DFT results

Task: estimate the DFT-r2SCAN result for $\mathrm{V_{Pd}}^{0}$ (next to 4 Nb and 8 Pd) in ZnPd$_6$Nb (P4/mmm, No. 123) (32-site supercell, all Δμ = 0 relative to the elemental phases).
Answer: formation energy 1.87 eV

Task: estimate the DFT (LDA) result for the (110) face of SnAuLa (F-43m, No. 216) (7.3 Å thick).
Answer: work function 3.96 eV

Q: What does DFT-HSE06 give for the (10-10) face of Rh$_2$MoTi$_3$ (P-3m1, No. 164) (11.3 Å thick)?
A: The density of states within about 0.2 eV of the Fermi level is 0.278 states/eV per atom.

Task: estimate the DFT (LDA) result for VNi6Ge6 (P6/mmm).
Answer: calculated band gap 0.00 eV